When gallium replacing silicon (GaSi) in orthorhombic SiS2 (1 in 12) is calculated with HSE06+D3(BJ), the computed largest Eg near the Fermi energy is 3.701 eV and the computed HOMO-LUMO gap is 0.000 eV.

We ran BLYP on a sheet of PdSeO3 and found that its computed largest Eg near the Fermi energy is 0.510 eV and its computed HOMO-LUMO gap is 0.510 eV.

When germanium replacing carbon (GeC) in cubic SiC2N4 (space group Pn-3m, No. 224) (1 in 16) is calculated with DD-PBE0, the computed largest Eg near the Fermi energy is 6.122 eV and the computed HOMO-LUMO gap is 6.122 eV.

When rhombohedral Sn2Mg25Te27 (space group R3m, No. 160) (far pair) is calculated with rSCAN, the computed largest Eg near the Fermi energy is 1.547 eV and the computed HOMO-LUMO gap is 1.547 eV.